Cd6SSe5(10-10) surface (P31m), 12.8 Å thick film
functional: HSE12s
computed band gap: 2.29 eV

RbNa2NiO2(100) surface (I4/mmm), 9.3 Å thick film
functional: HSE06
computed band gap: 1.57 eV